At the r2SCAN level, AgCrGeS₃ (Cmcm) shows a germanium 4p occupation number per atom of 2.1, a sulfur 3p occupation number per atom of 4.6 and an occupied S 3p band center relative to the valence band maximum of -3.27 eV.
At the r2SCAN+rVV10 level, La₄PtSe₂S (P2/m) shows a lanthanum 5d occupation number per atom of 2.1, an occupied La 5d band center relative to the Fermi level of -2.90 eV, a lanthanum 4f occupation number per atom of 0.2, an occupied La 4f band center relative to the Fermi level of -2.76 eV, a platinum 5d occupation number per atom of 8.9 and an occupied Pt 5d band center relative to the Fermi level of -3.64 eV.
At the r2SCAN+rVV10 level, C₈H₂I₃NO₄Pb (P3₁) shows a lead 6s occupation number per atom of 1.9, an occupied Pb 6s band center relative to the valence band maximum of -6.17 eV, a lead 6p occupation number per atom of 0.9, an occupied Pb 6p band center relative to the valence band maximum of -4.22 eV, a carbon 2p occupation number per atom of 2.3 and an occupied C 2p band center relative to the valence band maximum of -5.61 eV.
According to r2SCAN, CaPdAuSn (F4̄3m) has a tin 5p occupation number per atom of 3.2 and an occupied Sn 5p band center relative to the Fermi level of -3.07 eV.
At the r2SCAN level, La₂Au₄Zn₃In (P4̄m2) shows a lanthanum 5d occupation number per atom of 2.2, an occupied La 5d band center relative to the Fermi level of -2.40 eV, a lanthanum 4f occupation number per atom of 0.2, an occupied La 4f band center relative to the Fermi level of -1.78 eV, a gold 5d occupation number per atom of 9.7 and an occupied Au 5d band center relative to the Fermi level of -4.89 eV.
According to r2SCAN+rVV10, C6H7BrClN (P-1) has a carbon 2p occupation number per atom of 2.8, an occupied C 2p band center relative to the valence band maximum of -4.79 eV, a hydrogen 1s occupation number per atom of 0.6, an occupied H 1s band center relative to the valence band maximum of -6.44 eV, a nitrogen 2p occupation number per atom of 3.9 and an occupied N 2p band center relative to the valence band maximum of -8.04 eV.
At the r2SCAN level, La6CoIrAu2 (P21/c) shows a lanthanum 5d occupation number per atom of 2.1, an occupied La 5d band center relative to the Fermi level of -1.93 eV, a lanthanum 4f occupation number per atom of 0.2, an occupied La 4f band center relative to the Fermi level of -1.81 eV, a cobalt 3d occupation number per atom of 8.0 and an occupied Co 3d band center relative to the Fermi level of -1.72 eV.
According to r2SCAN, ordered Pt₃In₀.₇₅Ga₀.₂₅ (P4/mmm) has a platinum 5d occupation number per atom of 9.0, an occupied Pt 5d band center relative to the Fermi level of -3.19 eV, an indium 5s occupation number per atom of 1.1, an occupied In 5s band center relative to the Fermi level of -6.38 eV, an indium 5p occupation number per atom of 2.0 and an occupied In 5p band center relative to the Fermi level of -4.73 eV.
At the r2SCAN+rVV10 level, C₇H₁₄N₄O₅S (P1) shows a carbon 2p occupation number per atom of 2.4, an occupied C 2p band center relative to the valence band maximum of -5.93 eV, a hydrogen 1s occupation number per atom of 0.5, an occupied H 1s band center relative to the valence band maximum of -6.40 eV, an oxygen 2p occupation number per atom of 4.7 and an occupied O 2p band center relative to the valence band maximum of -4.44 eV.
According to r2SCAN, La₈CoAl₂ (C2/m) has an aluminum 3p occupation number per atom of 2.1 and an occupied Al 3p band center relative to the Fermi level of -1.29 eV.
According to r2SCAN, Co2Pd2Pt (Immm) has a cobalt 3d occupation number per atom of 7.6, an occupied Co 3d band center relative to the Fermi level of -2.79 eV, a palladium 4d occupation number per atom of 9.3, an occupied Pd 4d band center relative to the Fermi level of -3.11 eV, a platinum 5d occupation number per atom of 9.0 and an occupied Pt 5d band center relative to the Fermi level of -3.75 eV.
According to r2SCAN, RhPO₄ (Imma) has a rhodium 4d occupation number per atom of 7.3, an occupied Rh 4d band center relative to the valence band maximum of -2.41 eV, a phosphorus 3p occupation number per atom of 1.1, an occupied P 3p band center relative to the valence band maximum of -6.68 eV, an oxygen 2p occupation number per atom of 4.9 and an occupied O 2p band center relative to the valence band maximum of -4.76 eV.